First-principles data

Within RS-DDH, substitutional Hg on the Cu site in hexagonal delafossite ScCuO$_{2}$ (1 in every 8 substituted) is found to have a computed E$_{gap}$ (HOMO-LUMO) of 1.162 eV, a total magnetic moment per cell of 1 μB and a maximum site-projected spin moment of 0.145 μB.